Calculated properties

adsorbate-free Pt(111), F atom (bonded to Pt of the surface; F-surface Pt 2.03 Å) of reacted ClF3 (split into ClF (on Pt) and 2 × F (on Pt)), θ = 0.94 nm⁻² by r2SCAN on r2SCAN+rVV10 geometries (remark: other products may be lower) → Q_Bader of F (ground state) -0.55 e, Q_Bader of F (final state, incl. core-hole charge) -0.01 e, increase in the adsorbate's Bader electron population with the core hole (an overestimate of the charge transfer) 0.54
NbN (P6̄m2, no. 187), interstitial F atom (Fᵢ), lowest-energy site, F coordinated by 3 Nb and 6 N by r2SCAN meta-GGA → F Bader charge -0.72 e, F Bader volume 6.6 Å³
RuO₂ (P4₂/mnm, no. 136), interstitial F atom (Fᵢ), another low-energy site, F coordinated by 1 Ru and 6 O, 1.47 Å from the closest ideal O lattice site by r2SCAN meta-GGA (remark: run without spin, though r2SCAN would give the crystal moments) → F Bader charge -0.60 e, F Bader volume 8.3 Å³
F-terminated m-HfO₂(1̄11) (18.3 F nm⁻²), F atom (bonded to Si; one of 3 alike) of intact adsorbed SiF4, θ = 0.76 nm⁻² by r2SCAN on r2SCAN+rVV10 geometries (remark: the surface is metastable, as it has a lower form) → Q_Bader of F (ground state) -0.81 e, Q_Bader of F (final state, incl. core-hole charge) 0.03 e, increase in the adsorbate's Bader electron population with the core hole (an overestimate of the charge transfer) 0.04, range of initial-state F 1s core-level shifts among like atoms (max − min) 0.10 eV
zinc blende CdTe (F4̄3m, no. 216), F dopant on a Te site (F_Te), charge -1, atom: F with 2 Cd at 2.21 to 2.22 Å, part of the defect by r2SCAN meta-GGA → QTAIM atomic charge of F in the ground state -0.81 e
silylated SiO₂ (α-cristobalite, (101) face) with 2.4 –OSi(CH₃)₃ and 2.4 residual OH per nm², F atom (bonded to Ta) of intact adsorbed TaF5, θ = 0.61 nm⁻² by r2SCAN on r2SCAN+rVV10 geometries (remark: one of several forms of this termination) → Q_Bader of F (ground state) -0.62 e, Q_Bader of F (final state, incl. core-hole charge) 0.07 e, increase in the adsorbate's Bader electron population with the core hole (an overestimate of the charge transfer) 0.12
bare Ge(100) in the p(2×2) buckled-dimer reconstruction, F atom (bonded to C; F-C 1.37 Å; one of 4 alike) of intact adsorbed hexafluorobutadiene, θ = 0.78 nm⁻² by r2SCAN on r2SCAN+rVV10 geometries → Q_Bader of F (ground state) -0.67 e, Q_Bader of F (final state, incl. core-hole charge) 0.04 e, increase in the adsorbate's Bader electron population with the core hole (an overestimate of the charge transfer) 0.34, range of initial-state F 1s core-level shifts among like atoms (max − min) 0.40 eV
alpha-CaF₂, Y–vacancy complex (Y_Ca–V_Ca), charge -1, atom: F with 3 Ca at 2.25 Å, 2.6 Å from the defect by r2SCAN meta-GGA → QTAIM atomic charge of F in the ground state -0.83 e, Δq_Bader(F) relative to the pristine bulk 0.02 e
4H-SiC, F–Ge complex (F_C–Ge_Si), 4H polytype, charge +1, on the C site with 4 Si at 1.89 Å and the Si site with 4 C at 1.89 to 1.90 Å, atom: F with 2 Si at 1.79 to 1.80 Å, part of the defect by r2SCAN meta-GGA → QTAIM atomic charge of F in the ground state -0.99 e
hydroxylated hexagonal La₂O₃(0001) surface at a coverage of 10.0 OH nm⁻², F atom (bonded to La of the surface; accepting 3 H bonds from O) of reacted F2 (split into 2 × F (on La)), θ = 0.83 nm⁻² by r2SCAN on r2SCAN+rVV10 geometries (remark: one of several forms of this termination; the surface is metastable, as it has a lower form; other products may be lower) → Q_Bader of F (ground state) -0.81 e
TiN(001)/monoclinic HfO₂(010)/TiN(001) capacitor, added F atom (bonded to 5 Ti at 2.18 to 2.37 Å; 2.3 Å into the electrode from the electrode's outer plane) at interstitial F (2.3 Å into the electrode from the electrode's outer plane) in a stack by r2SCAN meta-GGA (remark: one small model of the interface; the stack has a lower, rebuilt form; includes a wider rearrangement of the stack; atoms move off their sites) → topological (Bader) charge of F in the ground state -0.87 e
pristine (001) facet of C54-type TiSi₂, F atom (bonded to Ti of the surface) of reacted TaF5 (split into F4Ta (on Si and Ti) and F (on Ti)), θ = 0.64 nm⁻² by r2SCAN on r2SCAN+rVV10 geometries (remark: the thin slab distorts; the surface is metastable, as it has a lower form; other products may be lower) → Q_Bader of F (ground state) -0.66 e, Q_Bader of F (final state, incl. core-hole charge) 0.00 e, increase in the adsorbate's Bader electron population with the core hole (an overestimate of the charge transfer) 0.40